Simulation summary

Crystal & Case & Method & Remark & Core-level Co 2p3/2 binding-energy shift (relative to the substrate's own line) [eV] & Initial-state part of the Co 2p3/2 shift (relative to the substrate's own line) [eV] & Final-state (screening) part of the Co 2p3/2 shift (relative to the substrate's own line) [eV] \\
\hline
bare Co(0001) & surface Co atom (bonded to 9 Co, and to I of the adsorbate; level with the adsorbate-free surface's top heavy atom; one of 10 alike) beside reacted SiI4 (split into Si (on Co) and 4 × I (on Co)), coverage 1.19 per nm² & r²SCAN ΔSCF on r²SCAN+rVV10 geometries & its lab check passed, but had no case like this; other products may be lower; about the mean of a spin-split line & -0.11 & -0.13 & 0.02 \\